cubic ZrPtGe in F-43m
functional: HSE06
calculated smallest direct gap: 2.510 eV

trigonal MgCdHgTe3 in P3m1
functional: PBEsol+D3(BJ)
elastic constant C13: 31.27 GPa
elastic constant C33: 65.69 GPa
elastic constant C44: 10.61 GPa
Poisson's ratio (Hill average): 0.370
longitudinal speed of sound in a polycrystal: 3.166 km/s
transverse speed of sound in a polycrystal: 1.438 km/s

orthorhombic Ga3AlB2N6 in Amm2
functional: LDA
remark: doubtful
hole mass (harmonic mean over directions): 0.594 m_e

tetragonal MgPbO2 in P4mm
functional: rev-vdW-DF2
remark: doubtful
lattice constant c: 4.399 Å

KMgNiO6I in P312, +1.2% biaxial strain in the (0001) plane
functional: HSEsol
calculated band gap: 3.90 eV

orthorhombic Sr4ZrHf3O12 in Pmmm, at 2 GPa
functional: r²SCAN
lattice constant a: 4.101 Å
lattice constant b: 5.801 Å
lattice constant c: 11.60 Å
density: 7.033 g/cm³
mean distance to the nearest neighbour: 2.214 Å
mean distance from the Hf site to its 6 nearest neighbours: 2.047 Å

monoclinic ZrS2 (zirconium(IV) sulfide) in P2_1/c, +1.6% biaxial strain in the (010) plane
functional: PBE0@PBE
calculated band gap: 2.38 eV
observed: unstrained ZrS2 (P-3m1): band gap 1.82 eV

tetragonal CaSrTi2O6 in P4/mmm, on the lattice of CaSrHf2O6
functional: PBE
remark: doubtful
hole mass (harmonic mean over directions): 1.279 m_e

tetragonal NbRuCoAl in P4mm, -2.4% biaxial strain in the (001) plane
functional: PBEsol
remark: without LO-TO splitting
top optical phonon: 367 cm⁻¹

orthorhombic AlBN2 in Pmc2_1, +1% uniaxial strain along [100]
functional: r²SCAN
mean electron mass: 0.67 electron masses

zirconium carbosulfide MAX phase, at 2.5 GPa
functional: LDA
density of states within about 0.2 eV of the Fermi level: 0.190 states/eV per atom

Pb2CGe in P3m1
functional: MACE-MPA-0 (machine-learned potential)
lowest optical phonon at the zone centre (negative if imaginary): 27.67 cm⁻¹

rhombohedral PbSi4C5 in R3m
functional: WC
remark: doubtful: it includes the strain energy of another functional's geometry
energy of formation: 0.26 eV per atom

tetragonal SbTe4 in P4/mcc, -0.75% biaxial strain in the (001) plane
functional: PET-OMat-S (machine-learned potential)
energy relative to the unstrained cell: 1.122 meV/atom
mean in-plane stress, positive in tension: -0.732 GPa

cubic La2FeTiO6 in Fm-3m
functional: r²SCAN
volume: 12.1 Å³ per atom

orthorhombic AlGaPAs in Pmc2_1, at 2 GPa
functional: GW (G₀W₀@PBE)
calculated smallest direct gap: 2.034 eV